WReS3Se (P3m1) | DFT (LDA) | electronic DOS in a window of about ±0.4 eV centered on the Fermi energy: 0.406 states/eV per atom